Computed values

Task: estimate the DFT (r2SCAN) result for a (010)-oriented surface of WTi (Cmme, No. 67) (9.1 Å thick).
Answer: mean distance to the nearest neighbour 2.672 Å, distance between the film's outermost nuclei 6.881 Å and shortest distance between two atoms 2.629 Å

Task: estimate the DFT (PBEsol) result for a (10-10)-oriented surface of InPtU (P-62m, No. 189) (6.3 Å thick).
Answer: mean distance to the nearest neighbour 2.768 Å, distance between the film's outermost nuclei 4.775 Å and shortest distance between two atoms 2.724 Å